Simulation summary

1. non-crystalline In–Ga–Zn oxide with [In]:[Ga]:[Zn] = 4:1:1, O atom (of a hydroxyl; neighbours In at 2.16 Å (which has 6 O), Zn at 2.21 Å (5 O), In at 2.40 Å (5 O); H at 1.002 Å; 1.0 Å from the defect) at interstitial H (charge -1; as a hydroxyl; nearest metals In at 2.6 Å, In at 2.6 Å, Zn at 2.7 Å, In at 2.8 Å and In at 2.8 Å): LAK on r²SCAN geometries (remark: such values missed their lab check; a learned potential made the glass; metals trap two of the electrons, and in HSE06 such forms are almost never as stable as charge +1) electric quadrupole coupling constant C_Q of the O-17 nucleus -3.08 MHz, asymmetry η_Q of the quadrupole coupling tensor 0.49